Zr₄C₃Br₂ (space group P3̄m1) / r2SCAN / enthalpy of formation -1.24 eV/atom